The Ge_{Si} defect (site 2 of 3) in titanium niobium nickel silicide TiNbNi2Si4 in P4mm (1 in every 16 substituted) was studied in DFT-PBEsol, where its cell parameter a equals 3.556 Å, its c-axis lattice parameter equals 8.448 Å, its mean distance between the dopant and its 4 nearest neighbours equals 2.370 Å and its relative variation of the volume per atom equals 0.497 %.

Within DFT-r2SCAN, the P_{V} defect in wakefieldite (YVO4) (1 in every 6 substituted) is found to have a cell parameter a of 7.097 Å, a c-axis lattice parameter of 6.252 Å, a mean distance between the dopant and its 4 nearest neighbours of 1.549 Å and a relative variation of the volume per atom of -1.621 %.